According to r2SCAN, ordered Cd0.75Zn0.25S (space group #121) has a splitting between the lowest and next conduction bands at the conduction band minimum of 2.11 eV, a smallest energy separation to the next band among states near the valence band maximum of 0.00 eV, a lowest hole effective mass in any crystal direction of 0.83 m_0, a highest hole effective mass in any crystal direction of 0.89 m_0, an abs(E_v↑ − E_v↓) of 0.00 eV and a vertical energy spacing from the valence band edge to the next band below of 0.00 eV.
At the r2SCAN level, Ag2ZnSiO4 (space group C2221) shows a splitting between the lowest and next conduction bands at the conduction band minimum of 3.23 eV, a smallest energy separation to the next band among states near the valence band maximum of 0.00 eV, a lowest hole effective mass in any crystal direction of 2.18 m_0, a highest hole effective mass in any crystal direction of 7.18 m_0, an abs(E_v↑ − E_v↓) of 0.00 eV and a vertical energy spacing from the valence band edge to the next band below of 0.02 eV.
According to r2SCAN+U, MnCoLu2O6 (space group #14) has a splitting between the lowest and next conduction bands at the conduction band minimum of 0.00 eV, a smallest energy separation to the next band among states near the valence band maximum of 0.00 eV, a lowest hole effective mass in any crystal direction of 4.18 m_0, a highest hole effective mass in any crystal direction of 5.51 m_0, an abs(E_v↑ − E_v↓) of 0.00 eV and a vertical energy spacing from the valence band edge to the next band below of 0.06 eV.
According to r2SCAN+rVV10, AlAgGeO4 (space group #82) has a splitting between the lowest and next conduction bands at the conduction band minimum of 4.73 eV, a smallest energy separation to the next band among states near the valence band maximum of 0.61 eV, a lowest hole effective mass in any crystal direction of 2.65 m_0, a highest hole effective mass in any crystal direction of 12.79 m_0, an abs(E_v↑ − E_v↓) of 0.00 eV and a vertical energy spacing from the valence band edge to the next band below of 0.83 eV.
At the r2SCAN level, Ga2InCa2GeSi2O12F (space group #11) shows a splitting between the lowest and next conduction bands at the conduction band minimum of 1.76 eV, a smallest energy separation to the next band among states near the valence band maximum of 0.01 eV, a lowest hole effective mass in any crystal direction of 2.36 m_0, an abs(E_v↑ − E_v↓) of 0.00 eV and a vertical energy spacing from the valence band edge to the next band below of 0.16 eV.
At the r2SCAN level, Li5SbO5 (space group #12) shows a splitting between the lowest and next conduction bands at the conduction band minimum of 2.35 eV, a smallest energy separation to the next band among states near the valence band maximum of 0.11 eV, a lowest hole effective mass in any crystal direction of 2.92 m_0, a highest hole effective mass in any crystal direction of 7.59 m_0, an abs(E_v↑ − E_v↓) of 0.00 eV and a vertical energy spacing from the valence band edge to the next band below of 0.22 eV.
At the r2SCAN level, Ca2OBr2 (space group #62) shows a splitting between the lowest and next conduction bands at the conduction band minimum of 0.13 eV, a smallest energy separation to the next band among states near the valence band maximum of 0.00 eV, a lowest hole effective mass in any crystal direction of 3.18 m_0, a highest hole effective mass in any crystal direction of 11.1 m_0, an abs(E_v↑ − E_v↓) of 0.00 eV and a vertical energy spacing from the valence band edge to the next band below of 0.11 eV.
According to r2SCAN+rVV10, In2ZnO2F4 (space group #136) has a splitting between the lowest and next conduction bands at the conduction band minimum of 2.68 eV, a smallest energy separation to the next band among states near the valence band maximum of 0.00 eV, a lowest hole effective mass in any crystal direction of 2.00 m_0, an abs(E_v↑ − E_v↓) of 0.00 eV and a vertical energy spacing from the valence band edge to the next band below of 0.00 eV.